Formula	Space group	Functional	Calculated smallest direct gap [eV]
tetragonal Ge3Si2	I4_1/amd, #141	HSE06	1.033